Simulation summary

| Compound | Space group | System | Functional | Remark | Result |
|---|---|---|---|---|---|
| Hf2TiSe3Te3 | P3m1, No. 156 | under 0.5 GPa | r2SCAN+D3(BJ) | - | mean atomic volume 26.4 Å3/atom |
| MgSbO2F | P21/m | - | MS-PBEl | - | conduction-band effective mass 1.15 mₑ |
| Cd6S5Se | C2/m, No. 12 | - | DFT (LDA) | doubtful: it includes the strain energy of another functional's geometry | ΔEf -0.56 eV/atom |
| ZrTi2Pt3Si3 | P3m1, No. 156 | (0001) biaxial strain, ε = -2% | DFT-r2SCAN | - | E(ε) − E(0) 14.38 meV atom⁻¹; mean in-plane stress σ∥ (positive = tensile) -6.675 GPa |